Computed values

Task: estimate the AM05 result for CN$_2$O$_3$Y$_6$ [C2/m, monoclinic] (remark: doubtful: it includes the strain energy of another functional's geometry).
Answer: energy of mixing from Y2NO and Y2CO in the R-3m structure -30.19 meV/atom